Computed values

[GGA-PBEsol] C15 NaPt2 (remark: doubtful): density of states within about 0.4 eV of the Fermi level = 0.422 states/eV per atom
[r²SCAN] PtPdNi2Si4 (platinum palladium nickel silicide) (space group Pm, monoclinic): density of states within about 0.4 eV of the Fermi level = 0.302 states/eV per atom
[GGA-PBE] Mg6SnPbO2 (magnesium tin lead oxide) (space group I4/mmm, tetragonal): density of states within about 0.4 eV of the Fermi level = 0.146 states/eV per atom
[r²SCAN] Ag5SnPbO6 (silver tin lead oxide) (space group P312, trigonal): density of states within about 0.4 eV of the Fermi level = 0.116 states/eV per atom